Computed values

Crystal, Case, Method, Remark, Result
"model SiOCH: methylated a-SiO₂, 2.8 Si-CH₃ nm⁻², 1.4 OH nm⁻²", "reaction O-H* + SiH3(NiPr2) → O-SiH2(NiPr2)* + H2 (SiH3(NiPr2) = (diisopropylamino)silane), in-plane cell area 1.45 nm², pressure of the gas 10 Pa", transition-state theory on HSE06-D3(BJ)//r2SCAN+rVV10, r2SCAN+rVV10 missed its lab check on sticking probabilities; one patch of a glass that a learned potential made; the slab may have a lower form; with estimated vibrations, "common logarithm of the forward reaction rate coefficient (per second, from the adsorbed state) at 250 °C -2.7"
pristine W(110), "reaction AlMe3 → AlMe2* + Me* (AlMe3 = trimethylaluminium) at a full inhibitor layer of butanethiol (bound by BuSH → C4H9* + S* + ½ H2; 2.7 per nm²), less one molecule per cell,, in-plane cell area 1.48 nm², pressure of the gas 10 Pa", transition-state theory on optB88-vdW//r2SCAN+rVV10, "not checked against measurements; from a constrained structure, not a true saddle; with estimated vibrations", "common logarithm of the forward reaction rate coefficient (per second, from the adsorbed state) at 250 °C 12.7; log10 of the rate constant of the reverse reaction in s⁻¹ at 250 °C 10.3; log10 of the forward turnover frequency in s⁻¹ at 250 °C, neglecting the reverse reaction 4.4"
pristine Ru(0001), "reaction Hf(NEtMe)4 → Hf(NEtMe)3* + NEtMe* (Hf(NEtMe)4 = tetrakis(ethylmethylamido)hafnium) at a full inhibitor layer of bis(dimethylamino)dimethylsilane (bound by SiMe2(NMe2)2 → SiC6H17N2* + ½ H2; 1.9 per nm²), in-plane cell area 1.57 nm², pressure of the gas 10 Pa", transition-state theory on optB88-vdW//r2SCAN+rVV10, "not checked against measurements; an unconfirmed saddle; the inhibitors move aside, over an unknown barrier; with estimated vibrations", "common logarithm of the forward reaction rate coefficient (per second, from the adsorbed state) at 250 °C -20.0"
amorphous Si₃N₄ with surface densities of 4.3 NH₂ and 4.3 NH per nm², "reaction [C5H7O2]* + MoO2Br2 → Br* + [C5H7O2]MoO2Br at a full inhibitor layer of acetylacetone (enol) (bound by Hacac + NH2* → C5H7O2* + NH3; 3.4 per nm²), less one molecule per cell,, in-plane cell area 1.16 nm², pressure of the gas 10 Pa", transition-state theory on optB88-vdW//r2SCAN+rVV10, not checked against measurements; its edge-sharing tetrahedra may be unusually reactive; one patch of a glass that a learned potential made; the slab has a lower form; with estimated vibrations, "common logarithm of the forward reaction rate coefficient (per second, from the adsorbed state) at 400 °C -7.2"
clean TiN (100) facet, "reaction [C5H4N]* + Hf(NMe2)4 → NMe2* + [C5H4N]Hf(NMe2)3* (Hf(NMe2)4 = tetrakis(dimethylamido)hafnium) at a full inhibitor layer of pyridine (bound by pyridine → C5H4N* + ½ H2; 4.5 per nm²), less one molecule per cell,, in-plane cell area 1.78 nm², pressure of the gas 10 Pa", transition-state theory on optB88-vdW//r2SCAN+rVV10, "not checked against measurements; from a constrained structure, not a true saddle; its electronic state is in doubt; with estimated vibrations", "common logarithm of the forward reaction rate coefficient (per second, from the adsorbed state) at 250 °C -23.9"
a-Al₂O₃ (7.2 OH/nm²), "reaction Hf(MeCp)2Me(OMe) → Hf(MeCp)2(OMe)* + Me* (Hf(MeCp)2Me(OMe) = methoxo(methyl)bis(methylcyclopentadienyl)hafnium), in-plane cell area 2.22 nm², pressure of the gas 10 Pa", transition-state theory on HSE06-D3(BJ)//r2SCAN+rVV10, r2SCAN+rVV10 missed its lab check on sticking probabilities; includes a rearrangement of the surface; one patch of a glass that a learned potential made; the slab has a lower form; with estimated vibrations, "common logarithm of the forward reaction rate coefficient (per second, from the adsorbed state) at 250 °C 3.3"
Cu2O(100) with 5.6 bridging OH per nm² (a model of copper's native oxide), "reaction [C2H3O2]* + MoCl5 → Cl* + [C2H3O2]MoCl4* at a full inhibitor layer of acetic acid (bound by AcOH + OH* → C2H3O2* + H2O; 5.6 per nm²), less one molecule per cell,, 1.43 nm² cell, gas at 10 Pa", transition-state theory on optB88-vdW//r2SCAN+rVV10, "not checked against measurements; from a constrained structure, not a true saddle; the constraint may raise the top; with estimated vibrations", "common logarithm of the forward reaction rate coefficient (per second, from the adsorbed state) at 400 °C 9.7"
aminated (001) facet of monoclinic HfO₂ with bridge sites occupied by NH₂ at 3.8 groups/nm² and OH at 3.8 groups/nm², "reaction O-H* + SiMe3(NMe2) → O-SiMe3* + HNMe2 (SiMe3(NMe2) = (dimethylamino)trimethylsilane), in-plane cell area 1.06 nm², pressure of the gas 10 Pa", transition-state theory on ωB97M-V//r2SCAN+rVV10, r2SCAN+rVV10 missed its lab check on sticking probabilities; a lower path may exist; the slab has a lower form; with estimated vibrations, "common logarithm of the forward reaction rate coefficient (per second, from the adsorbed state) at 250 °C -11.2"